Simulation summary

With PBEsol, we obtain for Ga<sub>2</sub>AgLu<sub>3</sub> [P4/mmm] a formation energy of -0.5 eV per atom.

Calculations on AuCNS [Pnnm] with r2SCAN yield a formation energy of 0.4 eV per atom.

With MACE-MPA-0 (machine-learned potential), we obtain for GaSc<sub>3</sub>O [Pm-3m] a formation energy of -1.6 eV per atom.

With r2SCAN, we obtain for Li<sub>2</sub>NaSb [R3m] a formation energy of -0.6 eV per atom.